C54 TiGe$_2$, (001) slab, thickness t = 8.8 Å
functional: DFT-PBEsol
N(E) within ~0.2 eV of E$_F$: 0.943 states/eV per atom

WTi [Cmmm, no. 65], (010) slab, thickness t = 11.4 Å
functional: PBE+rVV10L
N(E) within ~0.2 eV of E$_F$: 1.451 states/eV per atom

PtPdAsI [R3m, no. 160]
functional: PBE+D3(BJ)
N(E) within ~0.2 eV of E$_F$: 0.422 states/eV per atom
mean Fermi velocity ⟨v$_F$⟩: 5.680 10⁵ m/s

ε-Ag3Sn [Pmmn], (100) surface, 4.9 Å film
functional: r²SCAN+rVV10
N(E) within ~0.2 eV of E$_F$: 0.521 states/eV per atom

rock-salt AlAs [Fm$\bar{3}$m, no. 225]
functional: MS2
N(E) within ~0.2 eV of E$_F$: 0.380 states/eV per atom
mean Fermi velocity ⟨v$_F$⟩: 7.201 10⁵ m/s

Ni$_2$HfSi$_2$ [I4/mmm, no. 139], (100) slab, thickness t = 9.3 Å
functional: DFT-PBEsol
N(E) within ~0.2 eV of E$_F$: 0.700 states/eV per atom

MoTiC$_2$ [R$\bar{3}$m, no. 166]
functional: WC
N(E) within ~0.2 eV of E$_F$: 0.337 states/eV per atom
mean Fermi velocity ⟨v$_F$⟩: 5.187 10⁵ m/s

AgYMg [P$\bar{6}$2m, no. 189], (10$\bar{1}$0) slab, thickness t = 6.5 Å
functional: DFT-PBEsol
remark: doubtful
N(E) within ~0.2 eV of E$_F$: 1.082 states/eV per atom